Simulation summary

At the r2SCAN meta-GGA level, ZrNi$_{2}$Pt (P4/mmm, no. 123) shows an electron occupation of the 4d subshell per zirconium atom of 3.1, a normalized first moment of the occupied Zr 4d projected density of states about E$_{F}$ of -4.08 eV, an electron occupation of the 3d subshell per nickel atom of 8.9, a normalized first moment of the occupied Ni 3d projected density of states about E$_{F}$ of -2.55 eV, an electron occupation of the 5d subshell per platinum atom of 8.9 and a normalized first moment of the occupied Pt 5d projected density of states about E$_{F}$ of -4.78 eV.
According to r2SCAN meta-GGA, SrIrGa$_{3}$Al (Pmma, no. 51) has an electron occupation of the 5d subshell per iridium atom of 8.2, a normalized first moment of the occupied Ir 5d projected density of states about E$_{F}$ of -3.28 eV, an electron occupation of the 4s subshell per gallium atom of 1.2, a normalized first moment of the occupied Ga 4s projected density of states about E$_{F}$ of -6.15 eV, an electron occupation of the 4p subshell per gallium atom of 2.3 and a normalized first moment of the occupied Ga 4p projected density of states about E$_{F}$ of -2.93 eV.
According to r2SCAN meta-GGA, Bi$_{7}$Ti$_{4}$TaO$_{21}$ (C2, no. 5) has an electron occupation of the 6s subshell per bismuth atom of 1.8, a centroid of the occupied Bi 6s PDOS (E$_{VBM}$ = 0) of -8.07 eV, an electron occupation of the 6p subshell per bismuth atom of 1.3, a centroid of the occupied Bi 6p PDOS (E$_{VBM}$ = 0) of -3.65 eV, an electron occupation of the 3d subshell per titanium atom of 2.0 and a centroid of the occupied Ti 3d PDOS (E$_{VBM}$ = 0) of -3.20 eV.
At the r2SCAN meta-GGA level, Ba$_{2}$Sr$_{3}$In$_{5}$Sn (P$\bar{6}$m2, no. 187) shows an electron occupation of the 5s subshell per tin atom of 1.7, a normalized first moment of the occupied Sn 5s projected density of states about E$_{F}$ of -6.53 eV, an electron occupation of the 5p subshell per tin atom of 4.1 and a normalized first moment of the occupied Sn 5p projected density of states about E$_{F}$ of -1.09 eV.
According to r2SCAN meta-GGA, Rb$_{3}$NbF$_{8}$ (P6$_{3}$mc, no. 186) has an electron occupation of the 4p subshell per rubidium atom of 6.0, a centroid of the occupied Rb 4p PDOS (E$_{VBM}$ = 0) of -8.03 eV, an electron occupation of the 4d subshell per niobium atom of 2.1, a centroid of the occupied Nb 4d PDOS (E$_{VBM}$ = 0) of -5.24 eV, an electron occupation of the 2p subshell per fluorine atom of 5.6 and a centroid of the occupied F 2p PDOS (E$_{VBM}$ = 0) of -3.20 eV.
At the r2SCAN meta-GGA level, CaInGaO$_{4}$ (Cmcm, no. 63) shows an electron occupation of the 5s subshell per indium atom of 0.6, a centroid of the occupied In 5s PDOS (E$_{VBM}$ = 0) of -4.42 eV, an electron occupation of the 5p subshell per indium atom of 0.7, a centroid of the occupied In 5p PDOS (E$_{VBM}$ = 0) of -2.61 eV, an electron occupation of the 4s subshell per gallium atom of 0.5 and a centroid of the occupied Ga 4s PDOS (E$_{VBM}$ = 0) of -4.98 eV.
According to r2SCAN meta-GGA, La$_{2}$IrPd$_{3}$As$_{4}$ (P$\bar{4}$m2, no. 115) has an electron occupation of the 5d subshell per lanthanum atom of 2.1, a normalized first moment of the occupied La 5d projected density of states about E$_{F}$ of -2.89 eV, an electron occupation of the 4f subshell per lanthanum atom of 0.2, a normalized first moment of the occupied La 4f projected density of states about E$_{F}$ of -2.01 eV, an electron occupation of the 5d subshell per iridium atom of 8.0 and a normalized first moment of the occupied Ir 5d projected density of states about E$_{F}$ of -2.73 eV.
According to r²SCAN+rVV10, Ba$_{2}$RhAg (R3m, no. 160) has an electron occupation of the 5p subshell per barium atom of 6.0, a normalized first moment of the occupied Ba 5p projected density of states about E$_{F}$ of -13.96 eV, an electron occupation of the 4d subshell per rhodium atom of 8.9, a normalized first moment of the occupied Rh 4d projected density of states about E$_{F}$ of -1.32 eV, an electron occupation of the 4d subshell per silver atom of 9.8 and a normalized first moment of the occupied Ag 4d projected density of states about E$_{F}$ of -4.90 eV.
At the r2SCAN meta-GGA level, Ni$_{12}$Pt$_{2}$Ge$_{7}$ (P$\bar{6}$, no. 174) shows an electron occupation of the 3d subshell per nickel atom of 8.9, a normalized first moment of the occupied Ni 3d projected density of states about E$_{F}$ of -1.93 eV, an electron occupation of the 5d subshell per platinum atom of 9.1, a normalized first moment of the occupied Pt 5d projected density of states about E$_{F}$ of -3.50 eV, an electron occupation of the 4s subshell per germanium atom of 1.4 and a normalized first moment of the occupied Ge 4s projected density of states about E$_{F}$ of -9.83 eV.
According to r2SCAN meta-GGA, Na$_{3}$Sr$_{2}$TcO$_{6}$ (C2/m, no. 12) has an electron occupation of the 4d subshell per technetium atom of 4.6, a centroid of the occupied Tc 4d PDOS (E$_{VBM}$ = 0) of -4.02 eV, an electron occupation of the 2p subshell per oxygen atom of 5.2 and a centroid of the occupied O 2p PDOS (E$_{VBM}$ = 0) of -2.93 eV.
According to r²SCAN+rVV10, Tl$_{3}$Mn$_{2}$ZrSe$_{6}$ (C2/m, no. 12) has an electron occupation of the 4p subshell per selenium atom of 4.7 and a normalized first moment of the occupied Se 4p projected density of states about E$_{F}$ of -2.81 eV.
According to r2SCAN meta-GGA, Sr$_{2}$CePaO$_{6}$ (P2$_{1}$/c, no. 14) has an electron occupation of the 5d subshell per cerium atom of 1.2, a centroid of the occupied Ce 5d PDOS (E$_{VBM}$ = 0) of -5.57 eV, an electron occupation of the 4f subshell per cerium atom of 1.3, a centroid of the occupied Ce 4f PDOS (E$_{VBM}$ = 0) of -0.62 eV, an electron occupation of the 6d subshell per protactinium atom of 1.7 and a centroid of the occupied Pa 6d PDOS (E$_{VBM}$ = 0) of -6.03 eV.